DFT results

Within PBEsol+SOC, Rb2BeCdAs2 (P-4m2) (remark: doubtful: the gap is so narrow that the bands may be inverted) is found to have a me* of 0.07 m_e. Li2BeSiSe4 (I-4) was studied in r2SCAN+D3(BJ), where its me* equals 0.41 m_e. Sc4In2AlN7 (R3m) was studied in BEEF-vdW, where its me* equals 0.50 m_e. Within mBEEF, NaLuRuH6 (F-43m) is found to have a me* of 0.71 m_e. Within PBEsol, NaAuICl (R3m) is found to have a me* of 0.45 m_e. Pb3CdSTe3 (Amm2) was studied in r²SCAN, where its me* equals 0.22 m_e. Na4GaI3Cl2 (Cm) was studied in PBEsol (remark: doubtful), where its me* equals 0.70 m_e. Within r²SCAN, ZrNiGe half-Heusler is found to have a me* of 0.69 m_e.